hexagonal Mn3Ge, j: 1.0, double counting: fixed, bands: r2scan, kelvin: 600, wavelength: 5000
functional: r2SCAN+DMFT at 600 K with J = 1 eV and a fixed double counting, paramagnetic, from the conductivity under 0.5 eV
plasma energy from the DMFT conductivity integrated up to 0.5 eV: 3.42 eV

SrSn3Te4 (Pm)
functional: HSE06 hybrid DFT
calculated minimum direct energy gap: 0.64 eV